1. PdTe2, (10-10) film, about 10 Å thick, with Se for the outermost Te: PBEsol near-Fermi-level density of states (DOS, window half-width ≈ 0.2 eV) 0.434 states/eV per atom
2. AlIr in R-3m, no. 166, (11-20) surface plane, 7.0 Å thick film: PBE+SOC (remark: doubtful) near-Fermi-level density of states (DOS, window half-width ≈ 0.2 eV) 0.683 states/eV per atom
3. RuNiSnSi in Pmn2_1, no. 31: r²SCAN near-Fermi-level density of states (DOS, window half-width ≈ 0.2 eV) 0.396 states/eV per atom
4. Al, (1 1 0) surface plane, 8.5 Å thick film: PBEsol near-Fermi-level density of states (DOS, window half-width ≈ 0.2 eV) 0.542 states/eV per atom
5. MoPI in P6_3mc, no. 186, free-standing 2D crystal, 2 ML: rev-vdW-DF2 near-Fermi-level density of states (DOS, window half-width ≈ 0.2 eV) 0.502 states/eV per atom
6. L12 Ni3Fe, (1 1 1) surface plane, 6.0 Å thick film: PBEsol near-Fermi-level density of states (DOS, window half-width ≈ 0.2 eV) 0.998 states/eV per atom, maximum local spin moment 2.911 μ_B
7. α-Nb2C in Pnma, no. 62, (1 0 0) surface plane, 10.9 Å thick film: PBEsol near-Fermi-level density of states (DOS, window half-width ≈ 0.2 eV) 0.726 states/eV per atom
8. PtInAl in F-43m, no. 216, (1 1 0) surface plane, 4.4 Å thick film: PBE (remark: doubtful) near-Fermi-level density of states (DOS, window half-width ≈ 0.2 eV) 0.627 states/eV per atom
9. Sn3CGe2 in P3m1, no. 156, (11-20) surface plane, 6.2 Å thick film: PBE+rVV10L (remark: doubtful) near-Fermi-level density of states (DOS, window half-width ≈ 0.2 eV) 0.292 states/eV per atom
10. Ta3S5Te in Cm, sheet, 2 layers: optB88-vdW (remark: doubtful) near-Fermi-level density of states (DOS, window half-width ≈ 0.2 eV) 0.337 states/eV per atom
11. ordered Ta0.5Nb0.5 in Cmme, no. 67, (0 1 0) surface plane, 4.7 Å thick film: PBE near-Fermi-level density of states (DOS, window half-width ≈ 0.2 eV) 1.424 states/eV per atom
12. Ta2NbN3 in P-62m, (10-10) surface, 13.5 Å film: PBEsol near-Fermi-level density of states (DOS, window half-width ≈ 0.2 eV) 0.404 states/eV per atom
13. Fe4Co in C2/c, no. 15, (0 0 1) surface plane, 4.4 Å thick film: revPBE (remark: doubtful) near-Fermi-level density of states (DOS, window half-width ≈ 0.2 eV) 2.286 states/eV per atom
14. MnP-type PdSi in Pnma, no. 62, (0 1 0) surface plane, 6.9 Å thick film: PBEsol near-Fermi-level density of states (DOS, window half-width ≈ 0.2 eV) 0.367 states/eV per atom
15. Al2MnCu in P4/mmm, no. 123, (1 1 0) surface plane, 8.0 Å thick film: WC near-Fermi-level density of states (DOS, window half-width ≈ 0.2 eV) 0.578 states/eV per atom, spin polarization around the Fermi energy -13.67 %, maximum local spin moment 3.071 μ_B
16. ordered Hf0.5Zr0.5N in P-6m2, no. 187, (11-20) surface plane, 4.8 Å thick film: PBEsol near-Fermi-level density of states (DOS, window half-width ≈ 0.2 eV) 0.653 states/eV per atom
17. Hf2MnCo in P4/mmm, no. 123, (1 1 0) surface plane, 6.6 Å thick film: LDA (remark: doubtful) near-Fermi-level density of states (DOS, window half-width ≈ 0.2 eV) 1.574 states/eV per atom
18. NiAg2Al3 in P4/mmm, no. 123, (1 1 0) surface plane, 6.3 Å thick film: PBE near-Fermi-level density of states (DOS, window half-width ≈ 0.2 eV) 0.355 states/eV per atom
19. PtHgPb4 in I422, no. 97, (1 0 0) surface plane, 15.1 Å thick film: revPBE near-Fermi-level density of states (DOS, window half-width ≈ 0.2 eV) 0.537 states/eV per atom
20. LaNiSi in I41md: r²SCAN near-Fermi-level density of states (DOS, window half-width ≈ 0.2 eV) 0.743 states/eV per atom
21. NbWGe2Si2, (100) film, about 12 Å thick (on the ordered crystal's own axes), with V for the outermost Ge: rev-vdW-DF2 near-Fermi-level density of states (DOS, window half-width ≈ 0.2 eV) 0.657 states/eV per atom
22. CoS2 in Pa-3, (001) surface, 8.1 Å film: PBE near-Fermi-level density of states (DOS, window half-width ≈ 0.2 eV) 0.466 states/eV per atom, spin polarization around the Fermi energy -13.12 %, maximum local spin moment 0.382 μ_B
23. MnP-type WP: PBE near-Fermi-level density of states (DOS, window half-width ≈ 0.2 eV) 0.409 states/eV per atom
24. Nb, slab cut parallel to the (111) plane, ~10 Å thick: PBE near-Fermi-level density of states (DOS, window half-width ≈ 0.2 eV) 1.336 states/eV per atom